First-principles data

PtPdGeSi in #31, under uniaxial strain of +1% in the [001] direction | PET-OMat-S (machine-learned potential) | strain energy: 0.556 meV per atom | axial stress under uniaxial loading (tensile positive): 1.147 GPa
PbHgZnTe3 in P3m1 | DFT (PBE) | hole effective mass (harmonic mean over directions): 0.246 m₀